First-principles data

NaLiTa2O6 [R3, rhombohedral], R3 atomic arrangement with 50% mixed pairs by DFT-LDA (remark: doubtful: it includes the strain energy of another functional's geometry) -> energy relative to the R3 order with 100% unlike pairs 169.5 meV/atom
Al2PbZrO6 [R3, rhombohedral], R3 atomic arrangement with 23% mixed pairs by r2SCAN+rVV10 (remark: doubtful: it includes the strain energy of another functional's geometry) -> energy relative to the R3 order with 100% unlike pairs 80.02 meV/atom
CdCr2VO6 [R3, rhombohedral], R3 atomic arrangement with 12% mixed pairs by DFT (r2SCAN) (remark: doubtful: the run may have ended in a false, metastable or unconverged electronic or spin state) -> energy relative to the R3 order with 100% unlike pairs 4.963 meV/atom
MgSnSi2O6 [R-3, rhombohedral], R3 atomic arrangement with 25% mixed pairs by rev-vdW-DF2 -> energy relative to the R3 order with 100% unlike pairs -128.7 meV/atom
KScIn2Br6 [R3, rhombohedral], R3 atomic arrangement with 70% mixed pairs by DFT (PBEsol) (remark: doubtful: a label or description may not fit the structure that was computed) -> energy relative to the R3 order with 100% unlike pairs 0.597 meV/atom
Na2MgHgF6 [R3, rhombohedral], R3 atomic arrangement with 46% mixed pairs by vdW-DF (remark: doubtful: it includes the strain energy of another functional's geometry) -> energy relative to the R3 order with 100% unlike pairs 31.26 meV/atom
Mg2LaBiO6 [R3, rhombohedral], R3 atomic arrangement with 25% mixed pairs by DFT (r2SCAN) -> energy relative to the R3 order with 100% unlike pairs 39.65 meV/atom
NaBi2TaO6 [R3, rhombohedral], R3 atomic arrangement with 50% mixed pairs by DFT (PBEsol) -> energy relative to the R3 order with 100% unlike pairs 23.15 meV/atom